DFT results

AlBN2 (P-62m) was studied in DFT-LDA, where its volume equals 10.6 A^3/atom.